ωB97M-V/SMD//B3LYP-D4 gives the intermediate in the aqueous cleavage of the Si-Br bond of Si(SiH3)3-Br (a cluster model of silicon after a halogen's etch) by HO2⁻ (keeping its O-O bond) (3 further explicit waters, etchant at 1 mol/L, associative path; at this point: adduct) a Si–Br(leaving group) Wiberg bond index of 0.22, an IAO net charge q(Si) of the central atom of 0.38 e and a Wiberg index of the Si–O bond just formed of 0.54.